Computed values

amorphous 1:4:1 indium-gallium-zinc oxide, Ga atom (bonded to 4 O; 3.92 Å from the defect) at interstitial H (charge -1; as a hydroxyl; nearest metals Ga at 2.4 Å, In at 2.7 Å, Ga at 3.0 Å, Ga at 3.3 Å and Ga at 3.4 Å) | DFT-r2SCAN (remark: not checked against measurements; a learned potential made the glass; metals trap two of the electrons, and in HSE06 such forms are almost never as stable as charge +1; includes a lasting rearrangement of the glass; without the cell's charged background, about 0.2 eV higher per unit of positive charge; with the core hole its sign may differ) | initial-state Ga 1s binding energy relative to the average for gallium in the defect-free film -0.24 eV | ΔE<sub>B</sub>(Ga 1s, initial state) with respect to the same site in the defect-free cell 0.07 eV
H<sub>2</sub>O adsorbed on the Ir(111) surface with 1.9 preadsorbed Cp ligands per nm², A = 1.61 nm² | rev-vdW-DF2 (remark: this method missed its lab check on clean surfaces; the layer rearranges into a lower form than its reference; the clean surface's cell may differ in width; it binds differently on the clean surface) | change in adsorbate binding energy from the clean surface (positive = weakened, negative = strengthened) 0.13 eV